[r²SCAN+rVV10] substrate-free HfO2 film with a thickness of 8 cation layers, cut parallel to the (101) plane of the polar Pca21 crystal, polar axis c, with 3 × (O replaced by 2 F) on each face per 36 Å² cell (remark: not checked against measurements; includes the effect of the field from its faces' net charge; it may have no barrier to the lower form; only metastable): excess stress per face along the cell's 5.01 Å edge (positive if tensile) = 0.90 N/m, excess stress per face perpendicular to the cell's 5.01 Å edge (positive if tensile) = 0.79 N/m, magnitude of the shear excess stress per face along the cell's 5.01 Å edge = 1.54 N/m